Computed values

formula & case & theory & remark & result \\
\hline
gaseous SiCpCl3⁺ & doublet, cation of: trichloro(cyclopentadienyl)silane & ωB97X-D3(BJ) & - & Hirshfeld charge on the Si atom 0.38 e; Hirshfeld charge on the cyclopentadienyl ligand 0.72 e; Hirshfeld charge on each Cl atom -0.03 e; Hirshfeld spin population on the Si atom 0.01; Hirshfeld spin population on the cyclopentadienyl ligand 0.97; Hirshfeld spin population on each Cl atom 0.00 \\
gaseous SiMe(NCO)⁻ & doublet, anion of: (isocyanato)(methyl)silicon & ωB97X-D3(BJ) & - & Hirshfeld charge on the Si atom -0.25 e; Hirshfeld charge on the methyl ligand -0.27 e; Hirshfeld charge on the isocyanato ligand -0.48 e; Hirshfeld spin population on the Si atom 0.79; Hirshfeld spin population on the methyl ligand 0.10; Hirshfeld spin population on the isocyanato ligand 0.12 \\
gaseous SiBrI⁻ & doublet, anion of: bromoiodosilylene & ωB97X-D3(BJ) & - & Hirshfeld charge on the Si atom -0.27 e; Hirshfeld charge on the Br atom -0.35 e; Hirshfeld charge on the I atom -0.38 e; Hirshfeld spin population on the Si atom 0.82; Hirshfeld spin population on the Br atom 0.09; Hirshfeld spin population on the I atom 0.09 \\
gaseous SiEt2Cl⁻ & singlet, anion of: chlorodiethylsilicon & ωB97X-D3(BJ) & - & Hirshfeld charge on the Si atom -0.09 e; Hirshfeld charge on each ethyl ligand -0.29 e; Hirshfeld charge on the Cl atom -0.33 e \\
gaseous SiH2(NCMe) & name: (acetonitrile)dihydridosilicon & ωB97X-D3(BJ) & - & Hirshfeld charge on the Si atom -0.04 e; Hirshfeld charge on each lone H on the central Si -0.11 e; Hirshfeld charge on the acetonitrile ligand 0.27 e \\
gaseous SiH2(NHMe2)⁺ & doublet, cation of: (dimethylamine)dihydridosilicon & ωB97X-D3(BJ) & - & Hirshfeld charge on the Si atom 0.44 e; Hirshfeld charge on each lone H on the central Si -0.03 e; Hirshfeld charge on the dimethylamine ligand 0.61 e; Hirshfeld spin population on the Si atom 0.80; Hirshfeld spin population on each lone H on the central Si 0.06; Hirshfeld spin population on the dimethylamine ligand 0.09 \\
gaseous Si(CF3)4 & name: tetrakis(trifluoromethyl)silane & ωB97X-D3(BJ) & - & Hirshfeld charge on the Si atom 0.32 e; Hirshfeld charge on each trifluoromethyl ligand -0.08 e \\
gaseous SiClI⁺ & doublet, cation of: chloroiodosilylene & ωB97X-D3(BJ) & - & Hirshfeld charge on the Si atom 0.56 e; Hirshfeld charge on the Cl atom 0.11 e; Hirshfeld charge on the I atom 0.32 e; Hirshfeld spin population on the Si atom 0.60; Hirshfeld spin population on the Cl atom 0.13; Hirshfeld spin population on the I atom 0.26 \\
gaseous SiF(SH) & name: fluoro(sulfanyl)silicon & ωB97X-D3(BJ) & - & Hirshfeld charge on the Si atom 0.27 e; Hirshfeld charge on the F atom -0.21 e; Hirshfeld charge on the sulfanyl ligand -0.07 e \\
gaseous SiMeBr3⁻ & doublet, anion of: tribromo(methyl)silane & ωB97X-D3(BJ) & - & Hirshfeld charge on the Si atom 0.14 e; Hirshfeld charge on the methyl ligand -0.18 e; least positive Hirshfeld charge on one Br atom -0.36 e; most positive Hirshfeld charge on one Br atom -0.24 e; Hirshfeld spin population on the Si atom 0.49; Hirshfeld spin population on the methyl ligand 0.04 \\
gaseous SiH3(CF3)⁻ & doublet, anion of: (trifluoromethyl)silane & ωB97X-D3(BJ) & the ion is at best metastable & Hirshfeld charge on the Si atom -0.12 e; least positive Hirshfeld charge on one H atom -0.18 e; most positive Hirshfeld charge on one H atom -0.13 e; Hirshfeld charge on the trifluoromethyl ligand -0.44 e; Hirshfeld spin population on the Si atom 0.63; lowest Hirshfeld spin population on one H atom 0.01 \\
gaseous SiMe2(nBu) & name: butyldimethylsilicon & ωB97X-D3(BJ) & - & Hirshfeld charge on the Si atom 0.26 e; Hirshfeld charge on each methyl ligand -0.09 e; Hirshfeld charge on the butyl ligand -0.08 e; Hirshfeld spin population on the Si atom 0.73; Hirshfeld spin population on each methyl ligand 0.08; Hirshfeld spin population on the butyl ligand 0.10 \\
gaseous SiF(NH2)2⁺ & singlet, cation of: diamidofluorosilicon & ωB97X-D3(BJ) & - & Hirshfeld charge on the Si atom 0.84 e; Hirshfeld charge on the F atom -0.11 e; Hirshfeld charge on each amido ligand 0.14 e \\
gaseous SiH(CF3)⁻ & doublet, anion of: hydrido(trifluoromethyl)silicon & ωB97X-D3(BJ) & - & Hirshfeld charge on the Si atom -0.41 e; Hirshfeld charge on the H atom -0.15 e; Hirshfeld charge on the trifluoromethyl ligand -0.43 e; Hirshfeld spin population on the Si atom 0.85; Hirshfeld spin population on the H atom 0.04; Hirshfeld spin population on the trifluoromethyl ligand 0.11 \\
gaseous SiCl(OMe)3 & name: chlorotrimethoxysilane & ωB97X-D3(BJ) & - & Hirshfeld charge on the Si atom 0.51 e; Hirshfeld charge on the Cl atom -0.15 e; Hirshfeld charge on each methoxo ligand -0.12 e \\
gaseous SiCl(NMe2)2 & name: chlorobis(dimethylamido)silicon & ωB97X-D3(BJ) & - & Hirshfeld charge on the Si atom 0.30 e; Hirshfeld charge on the Cl atom -0.17 e; least positive Hirshfeld charge on one dimethylamido ligand -0.08 e; most positive Hirshfeld charge on one dimethylamido ligand -0.06 e; Hirshfeld spin population on the Si atom 0.65; Hirshfeld spin population on the Cl atom 0.11 \\
gaseous Si(OH)3⁺ & singlet, cation of: trihydroxosilicon & ωB97X-D3(BJ) & - & Hirshfeld charge on the Si atom 0.92 e; Hirshfeld charge on each hydroxo ligand 0.03 e \\
gaseous Si(NH2)3⁻ & singlet, anion of: triamidosilicon & ωB97X-D3(BJ) & - & Hirshfeld charge on the Si atom -0.15 e; least positive Hirshfeld charge on one amido ligand -0.29 e; most positive Hirshfeld charge on one amido ligand -0.27 e \\
gaseous SiH(NHtBu)2 & name: bis(tert-butylamido)hydridosilicon & ωB97X-D3(BJ) & - & Hirshfeld charge on the Si atom 0.24 e; Hirshfeld charge on the lone H on the central Si -0.09 e; least positive Hirshfeld charge on one tert-butylamido ligand -0.10 e; most positive Hirshfeld charge on one tert-butylamido ligand -0.06 e; Hirshfeld spin population on the Si atom 0.68; Hirshfeld spin population on the lone H on the central Si 0.07 \\
gaseous Si(NMe2)2(OEt) & name: bis(dimethylamido)(ethoxo)silicon & ωB97X-D3(BJ) & - & Hirshfeld charge on the Si atom 0.34 e; least positive Hirshfeld charge on one dimethylamido ligand -0.11 e; most positive Hirshfeld charge on one dimethylamido ligand -0.08 e; Hirshfeld charge on the ethoxo ligand -0.15 e; Hirshfeld spin population on the Si atom 0.66; lowest Hirshfeld spin population on one dimethylamido ligand 0.11 \\
gaseous Si(vinyl)⁻ & triplet, anion of: vinylsilicon & ωB97X-D3(BJ) & - & Hirshfeld charge on the Si atom -0.55 e; Hirshfeld charge on the vinyl ligand -0.45 e; Hirshfeld spin population on the Si atom 1.62; Hirshfeld spin population on the vinyl ligand 0.39 \\
gaseous SiH2(OMe2)⁻ & doublet, in loosely held pieces, anion of: (dimethyl ether)dihydridosilicon & ωB97X-D3(BJ) & - & Hirshfeld charge on the Si atom -0.55 e; Hirshfeld spin population on the Si atom 0.89 \\
gaseous SiH2(OEt)2⁺ & doublet, cation of: diethoxysilane & ωB97X-D3(BJ) & - & Hirshfeld charge on the Si atom 0.54 e; Hirshfeld charge on each lone H on the central Si -0.02 e; least positive Hirshfeld charge on one ethoxo ligand 0.02 e; most positive Hirshfeld charge on one ethoxo ligand 0.48 e; Hirshfeld spin population on the Si atom 0.03; Hirshfeld spin population on each lone H on the central Si 0.03 \\
gaseous SiCl2(NCO) & name: dichloro(isocyanato)silicon & ωB97X-D3(BJ) & - & Hirshfeld charge on the Si atom 0.37 e; Hirshfeld charge on each Cl atom -0.10 e; Hirshfeld charge on the isocyanato ligand -0.17 e; Hirshfeld spin population on the Si atom 0.67; Hirshfeld spin population on each Cl atom 0.11; Hirshfeld spin population on the isocyanato ligand 0.11 \\
gaseous SiClBr3⁻ & doublet, anion of: tribromochlorosilane & ωB97X-D3(BJ) & - & Hirshfeld charge on the Si atom 0.13 e; Hirshfeld charge on the Cl atom -0.22 e; least positive Hirshfeld charge on one Br atom -0.34 e; most positive Hirshfeld charge on one Br atom -0.23 e; Hirshfeld spin population on the Si atom 0.44; Hirshfeld spin population on the Cl atom 0.04 \\
gaseous Si(CF3)F & name: fluoro(trifluoromethyl)silicon & ωB97X-D3(BJ) & - & Hirshfeld charge on the Si atom 0.39 e; Hirshfeld charge on the trifluoromethyl ligand -0.20 e; Hirshfeld charge on the lone F on the central Si -0.18 e \\
gaseous SiCl4(NHMe2) & name: tetrachloro(dimethylamine)silicon & ωB97X-D3(BJ) & - & Hirshfeld charge on the Si atom 0.32 e; least positive Hirshfeld charge on one Cl atom -0.20 e; most positive Hirshfeld charge on one Cl atom -0.12 e; Hirshfeld charge on the dimethylamine ligand 0.25 e \\
gaseous SiH2(NEt2) & name: (diethylamido)dihydridosilicon & ωB97X-D3(BJ) & - & Hirshfeld charge on the Si atom 0.19 e; Hirshfeld charge on each lone H on the central Si -0.08 e; Hirshfeld charge on the diethylamido ligand -0.03 e; Hirshfeld spin population on the Si atom 0.69; Hirshfeld spin population on each lone H on the central Si 0.06; Hirshfeld spin population on the diethylamido ligand 0.19 \\
gaseous Si(vinyl)Cl3 & name: trichloro(vinyl)silane & ωB97X-D3(BJ) & - & Hirshfeld charge on the Si atom 0.36 e; Hirshfeld charge on the vinyl ligand -0.07 e; Hirshfeld charge on each Cl atom -0.10 e \\
gaseous SiCl4(PMe3)⁻ & doublet, anion of: tetrachloro(trimethylphosphine)silicon & ωB97X-D3(BJ) & - & Hirshfeld charge on the Si atom 0.12 e; least positive Hirshfeld charge on one Cl atom -0.34 e; most positive Hirshfeld charge on one Cl atom -0.23 e; Hirshfeld charge on the trimethylphosphine ligand 0.09 e; Hirshfeld spin population on the Si atom 0.45; lowest Hirshfeld spin population on one Cl atom 0.01 \\
gaseous Si(OEt)3⁺ & singlet, cation of: triethoxosilicon & ωB97X-D3(BJ) & - & Hirshfeld charge on the Si atom 0.79 e; Hirshfeld charge on each ethoxo ligand 0.07 e \\
gaseous SiH3(iPr)⁺ & doublet, cation of: isopropylsilane & ωB97X-D3(BJ) & - & Hirshfeld charge on the Si atom 0.52 e; Hirshfeld charge on each lone H on the central Si -0.02 e; Hirshfeld charge on the isopropyl ligand 0.54 e; Hirshfeld spin population on the Si atom 0.24; Hirshfeld spin population on each lone H on the central Si 0.02; Hirshfeld spin population on the isopropyl ligand 0.70 \\